DFT results

compound  case  method  remark  result
otherwise H-covered 4H-SiC(0001)  reaction SiH3Cl(g) → SiH3* + Cl* (dissociative adsorption) at two neighbouring top atoms (bare Si and bare Si), 0.98 nm² cell  r2SCAN+rVV10  this method missed its lab check on barriers; a spin crossing wasn't calculated; its electronic state is in doubt  activation barrier (from the adsorbed state) 0.25 eV; transition-state energy (relative to the separated reactants) 0.00 eV; reverse barrier 3.18 eV; overall barrier (largest rise from any state to a later one) 0.25 eV
clean AlN (10-10)  reaction Ga(CH3)3(g) → Ga(CH3)2* + CH3* (dissociative adsorption; Ga(CH3)2 goes to the N atom and CH3 to the Al atom) at two bonded surface atoms (bare Al and bare N), 1.23 nm² cell  r2SCAN+rVV10  this method missed its lab check on barriers; no saddle was found  activation barrier (from the start of the path) 0.00 eV
dimer-reconstructed Si(100)-(2×1) surface with each dimer atom capped by one Cl  etch step (*Si)2GeCl2 + Cl2(g) → (*Si)GeCl3 + *SiCl (Cl2 breaking the Ge-Si back bond; once the site has reacted with 1 Cl2; Ge in place of the reacting Si atom), 1.18 nm² cell  HSE06-D3(BJ)//r2SCAN+rVV10  r2SCAN+rVV10 missed its lab check on barriers; a lower path may exist; includes the strain of a crowded layer  activation barrier (from the adsorbed state) 0.70 eV; transition-state energy (relative to the separated reactants) 0.51 eV; reverse barrier 2.77 eV; overall barrier (largest rise from any state to a later one) 0.70 eV
2×1-reconstructed Si(001), otherwise H-terminated  reaction BH2* + H* → BH* + H2(g) (elimination from an adsorbed fragment; the group's H leaves with the other site's H) at neighbouring atoms of two dimers in one row (Ge-BH2 and Ge-H), 2.36 nm² cell  r2SCAN+rVV10  not checked against measurements; a lower path may exist; other bonds change too; the surface rearranged as it relaxed  activation barrier 2.90 eV